DFT results

* tetragonal WSi$_{2}$ [I4/mmm, tetragonal], C11b crystal, pulled along [100], hydrostatic confining pressure held at 4 GPa, other stresses relaxed, stress and strain exclude the hydrostatic preload: r2SCAN meta-GGA (remark: not checked against measurements; approximate; only a few wavevectors were tested) Cauchy stress at the first lattice instability (soft-phonon type) 40.3 GPa, engineering strain at which the crystal first becomes unstable in tension 13.6 %
* [Ga(H$_{2}$O)$_{6}$]³⁺ + HO$_{2}$⁻ ⇌ [Ga(HO$_{2}$)(H$_{2}$O)$_{5}$]²⁺ + H$_{2}$O in water, ligand, in any protonation state: peroxide: ωB97M-V/SMD//B3LYP-D4 with 12 explicit outer waters (remark: this method missed its lab check; the method's mean absolute error on like measurements is 1.8 log units) lg K for complex formation at 25 °C 8.3, Δ$_{r}$G⦵(25 °C) -47.3 kJ/mol
* cubic Al$_{3}$Sc [Pm$\bar{3}$m, cubic], freestanding 0.71-nm-thick (111)-oriented thin film, 3 atomic layers thick, top surface covered by an ordered oxygen overlayer at 3.5 atoms nm⁻², T = 300 K, current ∥ [10$\bar{1}$]: r2SCAN meta-GGA (remark: not checked against measurements) G$_{ball}$/W 3.06 G₀/nm, Sharvin conductance per unit cross section G$_{Sh}$/A 0.335 ×10¹⁵ S/m², conductance per unit cross section relative to bulk in the ballistic limit 0.586, conductivity relative to bulk at the same constant relaxation time 0.253
* orthorhombic (Pca2_1) HfO$_{2}$(001) ferroelectric capacitor with O-terminated IrO$_{2}$(100) electrodes at zero bias, 8 cation planes thick, rutile IrO2 strained to fit the film, abrupt single-domain model, polarization counted from cubic fluorite: LDA on r2SCAN+rVV10 geometries (remark: the same calculation in HSE06 missed its lab check; the electrode is strained by up to 5.1%; the film became distorted at an interface) n-type Schottky barrier with polarisation pointing away from the interface 3.35 eV, electron SBH at the interface on the head side of the polarization vector 1.58 eV, hole SBH at the interface on the tail side of the polarization vector 0.92 eV, Φ$_{p}$ (P pointing toward the interface) 2.69 eV
* the first intermediate in the aqueous cleavage of the Si-N bond of Si(NH2)2F-N(SiH3)2 (a cluster model of silicon nitride) by water, 3 further explicit waters, in pure water, associative path; at this point: adduct: B3LYP-D4/C-PCM Si–N distance to the leaving group 1.749 Å, Si–O bond distance (new bond) 2.107 Å, angle between the newly bound group and the leaving group at the reaction center 87 degrees
* subsurface interstitial H in stepped Ir(211), least strongly bound atom of the H adlayer (9.6 nm⁻², 7 per cell), lowest-energy site at a depth of 2.15 to 4.3 Å, other adatoms remaining on the surface: RPBE on rescaled rev-vdW-DF2 geometries (remark: the same calculation in rev-vdW-DF2 missed its lab check on pure metals) energy with respect to surface-adsorbed H 1.40 eV
* hexagonal MoP [P$\bar{6}$m2, hexagonal], WC prototype, [10$\bar{1}$0] tensile loading, all other stresses zero: r2SCAN meta-GGA shortest Mo–P bond length at peak stress among bonds present in the unstrained crystal 2.48 Å, largest separation of initially neighbouring molybdenum and phosphorus atoms at the highest stress reached 2.62 Å
* sinoite (Si$_{2}$N$_{2}$O), Vac$_\text{Si}$-F$_\text{O}$ associate, lowest-energy configuration for each charge state: HSE06 hybrid DFT (remark: not checked against measurements) (-1/-2) charge transition level above the VBM 2.76 eV, pressure coefficient of the (-1/-2) transition level relative to the valence band maximum 23 meV/GPa, pressure coefficient of the depth of the (-1/-2) charge transition level below the conduction band edge 35 meV/GPa